Crystal	Symmetry	Case	Method	Remark	Result
Cd2V2O7	C2/m	-	DFT (PBEsol)	-	conduction-band effective mass 1.44 m_e
Al₃Ti₄	Cmmm	neutral Al monovacancy, 28-atom cell	WC	-	mean density of states in a window of roughly ±0.4 eV centred on EF 0.795 states/eV per atom
chalcopyrite MgGeP₂	-	Bi substitutional on P, 12.5% Bi	hybrid DFT (HSE06)	-	cell parameter a 5.864 Å; unit-cell parameter c 10.80 Å; average distance from the dopant site to its 4 nearest neighbors 2.725 Å; ΔV_atom/V_atom 5.307 %
Sb₂SSeTe	Pm	-	HSE06+D3	-	average volume per atom 28.6 Å³/atom
Zr₃Co₂Si₄	C2/m	Hf substitutional on Zr (8-fold site), 16.7% Hf	hybrid DFT (HSE06)	-	mean density of states in a window of roughly ±0.4 eV centred on EF 0.393 states/eV per atom
Zn₂SnCs₂Te₄	C2/m	(010) surface plane, 6.7 Å film	N12-SX	-	ionization potential 3.10 eV
TiYGe	I4/mmm	(100) surface plane, 8.0 Å film	PBEsol+DMFT	-	theoretical energy gap 0.00 eV
CuWO3F2	P21/m	Ag substituting for Cu, 1 in 4	hybrid DFT (HSE06)	doubtful	theoretical maximum gap around the Fermi energy 2.539 eV
MgTi4N5	Immm	(001) surface, 14.9 Å film	hybrid DFT (HSE06)	-	mean density of states in a window of roughly ±0.2 eV centred on EF 0.272 states/eV per atom
Ga4P2AsSb	P-4m2	neutral As-on-Ga antisite (next to 2 P and 2 Sb), 32-atom cell	DFT (r2SCAN)	-	average displacement of first-nearest-neighbor atoms away from the defect site 0.121 Å; largest displacement of a host atom 0.175 Å
InPd₂BaGe	P4/nmm	(100) surface plane, 6.7 Å film	DFT (PBEsol)	-	mean density of states in a window of roughly ±0.2 eV centred on EF 0.560 states/eV per atom
Sc4BiAs2	P21/m	-	hybrid DFT (HSE06)	-	mean density of states in a window of roughly ±0.4 eV centred on EF 0.435 states/eV per atom
InAl3N4	Cmmm	Sc substituting for In, 1 in 4	r2SCAN-L	doubtful: it includes the strain energy of another functional's geometry	substitution energy -5.04 eV
Co₂Fe	R3m	neutral antisite Co on the Fe sublattice (6-fold site), 24-atom cell	DFT (r2SCAN)	-	mean density of states in a window of roughly ±0.4 eV centred on EF 0.806 states/eV per atom; spin polarization near EF -70.56 %; net spin magnetisation per cell 49.54 μB; largest atomic spin magnetic moment 3.036 μB
ZnTl₂F₄	I4/mmm	(001) surface plane, 13.8 Å film	DFT (PBEsol)	-	electron affinity (EA) 2.31 eV
Bi₂Hg	P-3m1	(10-10) surface plane, 7.8 Å film	v2-sregTM	doubtful	mean density of states in a window of roughly ±0.2 eV centred on EF 0.501 states/eV per atom
GaIn₂Sb₃	P2₁	neutral O interstitial, 24-atom cell, from the pure elements	hybrid DFT (HSE06)	doubtful: it includes the strain energy of another functional's geometry	defect formation enthalpy ΔHf -1.28 eV
FeNi₃	P4/mmm	(110) surface plane, 5.2 Å film	hybrid DFT (HSE06)	doubtful: it includes the strain energy of another functional's geometry	surface energy per unit area 1.74 J m⁻²
NpS₂	P4/nmm	-	DFT (PBEsol)	-	mean density of states in a window of roughly ±0.2 eV centred on EF 1.877 states/eV per atom; spin polarization near EF 83.91 %; largest atomic spin magnetic moment 3.498 μB
Ga₂SeS	-	ultrathin sheet	r2SCAN+D4	-	theoretical maximum gap around the Fermi energy 2.616 eV; theoretical electronic gap between occupied and empty levels 2.616 eV
Ge₃S₂I₂	C2/m	ultrathin sheet, 1 layer	HISS+SOC	-	theoretical energy gap 1.93 eV
AlPtTa	F-43m	neutral antisite Al on the Pt sublattice, 24-atom cell, from the pure elements	MACE-MPA-0 (machine-learned potential)	-	defect formation enthalpy ΔHf 2.96 eV
ZnRh₄La₂Ge₃	C222	-	optB86b-vdW	-	mean density of states in a window of roughly ±0.4 eV centred on EF 0.625 states/eV per atom
ZrYP₂	R-3m	(10-10) surface plane, 8.8 Å film	rMS-RPBEl	doubtful: it includes the strain energy of another functional's geometry	surface energy per unit area 1.74 J m⁻²
Ti2Pt2Pd	P4/mbm	-	rMS-RPBEl	doubtful: it includes the strain energy of another functional's geometry	E_f -0.85 eV per atom
PdCo₂Fe₂	I4/mmm	-	DFT (PBEsol)	-	elastic stiffness constant C13 190.2 GPa; elastic stiffness constant C33 257.1 GPa; elastic stiffness constant C44 137.4 GPa; largest atomic spin magnetic moment 2.568 μB; Voigt-Reuss-Hill Poisson ratio ν_VRH 0.319; speed of sound (longitudinal, polycrystalline) 5.837 km s⁻¹
cubic Laves phase Co₂Ti	-	Be substitutional on Co, 6.25% Be	MS-PBEl	-	mean density of states in a window of roughly ±0.4 eV centred on EF 1.268 states/eV per atom
InAlGaN₃	Cc	-	DFT (r2SCAN)	-	average volume per atom 12.3 Å³/atom
Zr3TiCo4Ge4	Pm	-	PET-OMat-S (machine-learned potential)	-	Voigt–Reuss–Hill shear modulus 76.15 GPa; Hill-averaged Young's modulus 196.3 GPa; maximum phonon frequency at Γ (simulation cell) 289.3 cm^-1; mixing enthalpy with respect to Pnma ZrCoGe and Pnma TiCoGe 7.486 meV/atom; Voigt-Reuss-Hill Poisson ratio ν_VRH 0.289; speed of sound (longitudinal, polycrystalline) 5.761 km s⁻¹
ErSCl	Pmmn	-	r2SCAN+D3(BJ)	-	magnetization M 1.00 μB/atom
chalcopyrite GaCuS₂	-	Au substitutional on Ga, 1 in 8	DFT (r2SCAN)	-	substitution energy 2.68 eV
Zn₃Ni₂Hf₂	C2/m	-	optPBE-vdW	doubtful: it includes the strain energy of another functional's geometry	E_f -0.36 eV per atom